Crystal, Case, Theory, Remark, Mean length of the Pb atom's bonds to the host (in the third atomic layer (under a dimer row)) [Å], Mean length of the Pb atom's bonds to the host (in the fourth atomic layer (under a dimer row)) [Å]
adsorbate-free Ge(001)-(2×1), "neutral Pb atom on Ge's site, 1.28 nm² cell", r²SCAN+rVV10, includes a rearrangement of the surface, 2.88, 2.66